DFT results

Within DFT (r2SCAN), TiPd₂Ag (P4/mmm) is found to have a unscreened plasma energy of free electrons of 4.01 eV, a least unscreened plasma energy over polarisations of 3.96 eV, a lowest plasmon of 9.13 eV, a sunlight absorbed by an opaque piece of 45 %, a daylight through a 10 nm film of 19 % and a width of hyperbolic range of 0.00 eV.